Calculated properties

Sr-Ta co-doped m-ZrO₂ (P21/c), 3.12 cat% Sr and 6.25 cat% Ta, σ = 0, single SQS configuration, Zr₂₉Ta₂SrO₆₄ / r2SCAN meta-GGA (remark: not checked against measurements) / average high-frequency dielectric constant ε∞: 4.87
zinc-blende SiGe (F-43m), interstitial H next to interstitial H, an ordered alloy, charge 0, C2v symmetry, atom: the other of the defect's two H, with 1 H as neighbours / r2SCAN meta-GGA / Einstein frequency along the stiffest axis (all other atoms fixed): 2795 1/cm / second-highest vibrational wavenumber from the single-atom partial Hessian (all other atoms frozen): 507 1/cm / lowest principal Einstein frequency of the atom with the rest of the lattice held fixed: 440 1/cm